Within r2SCAN, Ni8Ir (I4/mmm) is found to have an elongation ratio of the Wulff shape of 1.01, a degree of flatness of the equilibrium particle shape of 1, a relative area of the most exposed facet family in the Wulff construction of 60 %, a Wulff-shape surface energy Σγ_hkl A_hkl/ΣA_hkl of 2.252 J m⁻², an E_form (5 nm NP) of 0.205 eV atom⁻¹ and a sphericity (Wulff construction) of 0.94.